Computed values

With LDA on r2SCAN+rVV10 geometries, we obtain for a short-circuited capacitor of tetragonal P4mm BaTiO3 (001) between a SrO-terminated SrRuO3(001) bottom electrode and an Ir(001) top electrode (17 cation planes thick, ending in TiO2, cubic perovskite SrRuO3 and fcc Ir strained to fit the film, abrupt single-domain model, polarized away from the top interface) (remark: not checked against measurements; sensitive to spin; a band edge is near the Fermi level in r2SCAN+rVV10, so carriers may spill into the film) an electric field across the film thickness (negative when opposing the polarisation) of -1.0 MV/cm.
Calculations on the second transition state for cleavage of the Si-N bond in the silicon nitride cluster model SiF3-N(SiH3)2 by aqueous HF2⁻ (4 further explicit waters, etchant at 1 mol/L, associative path; at this point: Si-F forms and H transfer) with B3LYP-D4/C-PCM yield a Si-N bond distance (bond to the leaving group) of 1.762 Å, an imag. freq. (abs. value) of 114 cm⁻¹, a Si-F distance (forming bond) of 2.362 Å and a forming bond–leaving group bond angle of 179 °.
Calculations on 3-atom Sb nucleus on an Al(111) substrate (lowest form found, unreacted with the surface) with RPBE (remark: the same calculation in r2SCAN+rVV10 missed its lab check) yield an energy gain per atom on clustering of isolated adatoms (positive if clustering is favorable) of -0.18 eV, a reaction energy for cluster(N) → cluster(N−1) + isolated adatom, all adsorbed of -0.19 eV and an average energy per atom needed to remove all atoms of the cluster from the surface to vacuum as free atoms of 2.66 eV.
Calculations on a Ga atom (bonded to 5 O; to 4 O without the defect; 3.93 Å from the defect) at an O vacancy holding two H (charge 0; as two H on metals; the missing O was bonded to 3 In and 1 Ga; nearest metals In at 2.1 Å, Ga at 2.2 Å, In at 2.4 Å, In at 2.4 Å and Ga at 3.7 Å) in amorphous 3:2:1 indium-gallium-zinc oxide with r²SCAN (remark: such values missed their lab check; a learned potential made the glass) yield a ⁷¹Ga C_Q of -8.1 MHz and an electric-field-gradient (EFG) asymmetry η of 0.33.
With HSE, we obtain for a vacancy on an O site with F incorporated, near the interface of SiO2 on Si(001) (structure model 3) (5.6 Å into the amorphous SiO2 from interface 1) (remark: one site in one model) a total spin moment in charge state -1 of 0.00 Bohr magnetons, a shortest bond length of the F atom, to Si, charge state -1 of 1.701 Å and an IAO charge of the F atom, charge state -1 of -0.59 e.
Calculations on the reaction Zn-O + HCl → Zn-Cl + H-O of one molecule with one Zn-O bond in Zn2SiO4 with an amorphous structure (at one 2 Å bond picked as typical, with the attacked Zn bonded to 5 O, and the leaving O to 4 Zn at angles of 87°, 119° and 126° to the bond) with r2SCAN+rVV10 (remark: this method missed its lab check on reaction energies; a learned potential made the glass; other bonds change too; the search is unsure in glasses with a metal; the molecule falls apart with no barrier; includes a lasting rearrangement of the glass) yield a Gibbs free energy of reaction at 25 °C with each gas at 1 bar of 0.95 eV, a Gibbs free energy of reaction at 400 °C with each gas at 1 bar of 1.57 eV and a Gibbs free energy of reaction at 900 °C with each gas at 1 bar of 2.37 eV.
With PBEsol ΔSCF on HSE06 geometries, we obtain for a Si atom (bonded to 1 O at 1.66 Å, 1 N at 1.73 Å and 2 Si at 2.33 to 2.37 Å; bonded to the added N; 0.6 Å into the Si from the interface) at a Si dangling bond (backed by two Si and one O) with added NH2 (charge 0; 0.4 Å into the amorphous HfO2 from the interface) in a stack of Si(001)–HfO2 interface (remark: atoms' shifts narrowly missed their lab check; one small model of the interface; the frozen core made Si's shifts 12% too large in test molecules) a Si 2p XPS chemical shift from the mean binding energy inside the defect-free silicon of 1.24 eV, an initial-state contribution to the Si 2p core-level shift relative to the mean line position inside the defect-free Si of 0.67 eV and a final-state contribution to the Si 2p core-level shift relative to the mean line inside defect-free Si of 0.57 eV.
With RPBE, we obtain for a supported Au_2 cluster on bare NiAl(110) (lowest form found, unreacted with the surface) (remark: the same calculation in r2SCAN+rVV10 missed its lab check) an energy gain per atom on clustering of isolated adatoms (positive if clustering is favorable) of 0.01 eV, a reaction energy for cluster(N) → cluster(N−1) + isolated adatom, all adsorbed of 0.03 eV, an energy per metal atom referenced to the bulk phase of the metal of -0.16 eV and an average energy per atom needed to remove all atoms of the cluster from the surface to vacuum as free atoms of 2.62 eV.
Calculations on Au on Si's site in zinc-blende SiGe in F-43m (an ordered alloy, charge 0, spin 1/2, about Cs symmetry, nucleus: Si with 4 Ge at 2.38 to 2.41 Å, 2.38 Å from the atom with the most spin, mean of 2 alike) with HSE (remark: not the lowest state that a search found; the ground state is unsure; sensitive to the k-mesh; the isotropic part lacks core polarization) yield a smallest-magnitude principal value of the ²⁹Si hyperfine tensor of -6.70 MHz, an intermediate-magnitude principal value of the ²⁹Si hyperfine tensor of -8.01 MHz and a ²⁹Si principal hyperfine coupling constant of largest magnitude of -20.5 MHz.
With RPBE//r2SCAN+rVV10, we obtain for the removal of one surface atom as H2O(g) on rearranged form of α-cristobalite SiO2(101) with NH2, after adsorbing 4.9 HCl per nm² (1.63 nm² cell) (remark: not checked against measurements; an upper bound; the surface is metastable, as it has a lower form) a removal energy at the easiest site found, with any ligands taken from the surface of 4.78 eV.
Calculations on the reaction H2O2* → 2 OH* on Mo(110) precovered with 1.1 PhMe per nm² (1.75 nm² cell) with RPBE//rev-vdW-DF2 (remark: a lower path, on which other bonds change too, may exist; no saddle, as the path falls straight to the products; a reactant or product has no intact minimum) yield a proposed-path peak energy vs. separately adsorbed products of 4.72 eV and an apparent barrier along the proposed path, referenced to the gas-phase reactant of -0.41 eV.
With DD-r2SCAN, we obtain for substitutional vanadium on the Zr site in monoclinic ZrO2 in No. 14 (net spin 2 μB at charge -1 and 3 μB at charge -2) a (-/2-) CTL above the VBM of 4.76 eV and a (-/2-) CTL below the CBM of 1.25 eV.
Calculations on a free-standing (101) film of 6 cation layers cut from tetragonal (P42/nmc) HfO2 (indexed on a 3.6 × 3.6 × 5.2 Å cell, with 2 H2O taken up on each face, doped with 1 Al for Hf and 1 interstitial H per 45 Å² cell, dopants in the second cation layer at the face with the lower vacuum level before doping) with LDA on r2SCAN+rVV10 geometries (remark: not checked against measurements; the doped film is only metastable; sensitive to the arrangement of H) yield a dopant-induced change in the vacuum energy difference across the slab (surface with higher E_vac before doping minus the opposite surface) of -0.15 eV.
Calculations on the nearest metal to an H on metal at interstitial H (charge -1) in amorphous 1:3:2 indium-gallium-zinc oxide with HSE06 ΔSCF on r2SCAN geometries (remark: not checked against measurements; a learned potential made the glass; some sites aren't minima in HSE06; some sites include a lasting rearrangement of the glass; most sites probably have a lower form) yield a Zn 2p binding energy shift scatter (1σ, 14 sites where the selected atom is Zn) of 0.23 eV.
Calculations on an ordered monolayer of the carboxylic acid C3H6O2 (R-COOH → RCOO* + H*, R = ethyl, H* on a surface anion) on rutile TiO2, clean (110) surface (3.49 molecules per nm², 2 per cell) with r2SCAN+rVV10 on rev-vdW-DF2 geometries (remark: this kind of calculation missed its lab check; sensitive to the slab's thickness; such changes were mostly too negative; protons moved, so the layer isn't quite the equation's product) yield a work function shift ΔΦ on coating (vacuum-level step, excluding band bending) of -1.94 eV.
Calculations on the band of the O-C stretch of CH3 bonded to O (one mode per cell) at the reacting site before the step OMe* → H2C=O* + H* (earlier: OMe is adsorbed alone) on pristine Ru(0001) (1.0 nm² cell) with rev-vdW-DF2 yield a d_avg of the bonds involved in the stretching mode of 1.439 Å.